1. In at the Σ13 (31-40)[0001] STGB in hcp Ru, 1 solute atom per 0.83 nm²: r²SCAN (remark: only its sign was checked against measurements; the host has moments that may be an artifact) Rice-Wang change in the work of separation per solute atom (negative if embrittling) (solute left where the cleavage finds it) -1.19 eV, change in the work of separation per area (solute left where the cleavage finds it) -0.23 J/m²
2. interstitial chlorine in amorphous indium gallium zinc oxide (In:Ga:Zn = 2:1:2), mean of the values at the individual sites: HSE06 (relaxed in HSE06) + transition-state theory with r2SCAN prefactors (remark: a learned potential made the glass; not checked against measurements; a lower hop is often missed; one hop doesn't show how mobile it is) log10 of the lowest-barrier hop's rate per second (charge -1, Cl moves to another place, at 100 °C) -5.1, log10 of the lowest-barrier hop's rate per second (charge -1, Cl moves to another place, at 250 °C) 0.1, log10 of the lowest-barrier hop's rate per second (charge -1, Cl moves to another place, at 400 °C) 3.0
3. reaction AlH2(Cp)* → AlH(Cp)* + H* on Al-terminated Ni2Al3(10-11): RPBE//rev-vdW-DF2 (remark: an adsorbate's ring lies on the surface, and has nearly left its metal; the top lies below the separated reactants or products) activation barrier from the adsorbed reactant -0.15 eV
4. aqueous half-reaction [Cu(NH3)3(H2O)3]³⁺ + e⁻ ⇌ [Cu(NH3)3(H2O)2]²⁺ + H2O: ωB97M-V/SMD//B3LYP-D4 with no outer waters and a literature proton hydration energy (remark: this method missed its lab check; the method's mean absolute error on like measurements is 0.49 V) standard reduction potential vs SHE 3.01 V
5. hydroxylated monoclinic ZrO2(-111), with 4.5 bridging OH per nm², surface Zr atom (bonded to H and 6 O; 1.3 Å below the adsorbate-free surface's top heavy atom) beside the adsorbed product of the step O-Zr(C5H5)(NMe2)2* → O-ZrH(C5H5)(NMe2)* + MeN=CH2 (earlier: ZrCp(NMe2)3 binds at O-H and loses NMe2 as HNMe2), coverage 0.75 per nm²: r2SCAN ΔSCF on r2SCAN+rVV10 geometries (remark: its lab check passed, but had no case like this; the product may have lower forms; less sure for a transition metal in a compound) core-level Zr 3d5/2 binding-energy shift (relative to the substrate's own line) 0.03 eV, initial-state part of the Zr 3d5/2 shift (relative to the substrate's own line) 0.03 eV, final-state (screening) part of the Zr 3d5/2 shift (relative to the substrate's own line) 0.00 eV
6. 4H-silicon carbide [P6_3mc], O interstitial defect adjacent to Ti at the Si position, 4H polytype, charge -2, on the Si site with 4 C at 1.88 to 1.89 Å, atom: C with 3 Si at 1.82 to 1.90 Å and 1 Ti at 2.06 Å, 2.1 Å from the defect: HSE06 ΔSCF on r2SCAN geometries (remark: such values missed their lab check) core-level C 1s binding-energy shift (relative to the same site in the perfect crystal) -1.70 eV, core-level C 1s binding-energy shift (relative to the mean over C's sites in the perfect crystal) -1.72 eV
7. N dangling bond (backed by two Si) with added H near the interface of SiO2 on Si3N4 (model 2), 1.6 Å from interface 2 on the amorphous Si3N4 side: HISS (remark: one site in one model; a lower structure may be missing; not checked against measurements) binding energy (positive if bound) relative to a free H atom (charge 0 before and after) 4.99 eV, binding energy (positive if bound) relative to a free H atom (Fermi level at mid-gap of amorphous Si3N4) 4.00 eV, binding energy (positive if bound) relative to a free H atom (Fermi level at the CBM of amorphous Si3N4) 1.36 eV
8. Ge(111) with a full top-site H termination (one H per top Ge atom) after adsorbing 3.2 H per nm², reaction H(g) → H(surface), periodic surface cell, 1.25 nm² in area: HSE06//r2SCAN+rVV10 (remark: r2SCAN+rVV10 missed its lab check on metals; a rebuilt layer, which a real surface needn't reach) mean reaction energy (from zero up to this coverage) -2.01 eV
9. regular Si-Si bond with added OH near the interface of SiO2 on Si0.75Ge0.25(001) strained to Si, z = 1.6 Å into Si0.75Ge0.25, with z = 0 at interface 1: r²SCAN (remark: one site in one model; a lower structure may be missing; not checked against measurements) binding energy (positive if bound) relative to a free OH radical (charge +1 before and after) 4.79 eV, binding energy (positive if bound) relative to a free OH radical (Fermi level at the VBM of Si0.75Ge0.25) 3.47 eV, binding energy (positive if bound) relative to a free OH radical (Fermi level at mid-gap of Si0.75Ge0.25) 3.18 eV, binding energy (positive if bound) relative to a free OH radical (Fermi level at the CBM of Si0.75Ge0.25) 2.90 eV
10. bare RuAl(110) surface, ordered monolayer of C6H6O (R-OH → RO* + ½ H2, R = phenyl), 3.99 molecules/nm², 2 per cell: rev-vdW-DF2 (remark: this kind of calculation missed its lab check; r2SCAN+rVV10's magnetism here may be an artefact; such changes were mostly too negative) change in work function on coating -1.28 eV
11. an O vacancy near the interface of Al-doped HfO2/SiO2 on Si(001), 0.2 Å into the amorphous HfO2 from interface 3, the second interface of SiO2 with HfO2, total charge +1, reaction: H in the O vacancy → the vacancy + H on a nearby anion: HISS + transition-state theory with a kT/h prefactor (remark: one path at one site in one model; an end point may not be fully relaxed; more than one step, with one saddle converged; not checked against measurements) log10 of the zero-point-corrected forward rate per second (at 125 °C) -14.6, log10 of the zero-point-corrected forward rate per second (at 400 °C) -3.2
12. amorphous indium gallium zinc oxide with an atomic ratio of In:Ga:Zn = 1:4:1, O atom (bonded to 3 Ga; 2.91 Å from the defect) at an O vacancy holding one H (charge +1; as H on metal; the missing O was bonded to 2 Ga and 1 Zn; nearest metals Zn at 1.6 Å, Ga at 1.7 Å, Ga at 3.1 Å, Ga at 3.1 Å and Ga at 3.3 Å): r²SCAN (remark: such values missed their lab check; a learned potential made the glass) quadrupole coupling C_Q of ¹⁷O 5.53 MHz, field-gradient asymmetry η 0.76
13. one nitrogen atom on free-standing monolayer hexagonal BN with a 21.8° tilt boundary made of pentagons and heptagons, with B–B bonds, inequivalent top and bottom sides of the relaxed defect, top assigned to one of them by convention: RPBE-D3(0) on r2SCAN+rVV10 geometries (remark: r2SCAN+rVV10 missed the one such barrier measured; bonds of the sheet break open; only between two bound sites, not for getting free; leaving the opening costs more; changing places with one of the sheet's atoms may be far easier; partly strain, at r2SCAN+rVV10's lattice constant) barrier to pass through the sheet from where it lands (from above) 2.95 eV, barrier to pass through the sheet from where it lands (from below) 1.74 eV
14. reaction of Mo(OH)3Cl2 with H2O to form Mo(OH)4Cl and HCl in the gas phase: CCSD(T)//ωB97X-D3(BJ) (remark: the same calculation in ωB97M-V missed its lab check on transition metals' reaction enthalpies) reaction enthalpy at 298 K 11.8 kJ/mol
15. the reaction MoOCl4* + SiCl3* → MoOCl3* + SiCl4* on Si-terminated Mo5Si3(110): r2SCAN+rVV10//rev-vdW-DF2 (remark: the same calculation in rev-vdW-DF2 missed its lab check; the barrier may be too low, as DFT didn't follow the whole path; a much lower path may exist) activation barrier from the separately adsorbed reactants 1.48 eV
16. AlFI2 adsorbate on D0₂₃-type ZrAl3(110), Al termination: RPBE//rev-vdW-DF2 (remark: the same calculation in rev-vdW-DF2 missed its lab check on binding energies) harmonic free energy of adsorption at 10 Pa (200 °C) -0.35 eV, harmonic free energy of adsorption at 10 Pa (300 °C) -0.07 eV, harmonic free energy of adsorption at 10 Pa (400 °C) 0.20 eV